First-principles data

wurtzite gallium nitride, N$_{Ga}$, charge -2, spin 1, about C1 symmetry, nucleus: Ga with 4 N at 1.91 to 1.93 Å, 2.69 Å from the atom with the most spin; PBEsol on HSE06 geometries (remark: the state is in doubt; the ground state is unsure; the isotropic part lacks core polarization); isotropic hyperfine parameter a(⁶⁹Ga) 168 MHz; Ga-69 dipolar hyperfine constant A$_{dip}$ (A∥ = A$_{iso}$ + 2A_dip) 12.2 MHz